DFT results

PET-OMat-S (machine-learned potential) predicts that Na3CaYTe4 (P-43m) has a lowest optical phonon at the zone centre (negative if imaginary) of 21.66 cm⁻¹.

DFT (LDA) gives Al5CoNiTi4 (Pm) (-3% biaxial strain parallel to (010), zero out-of-plane strain) a calculated band gap of 0.00 eV.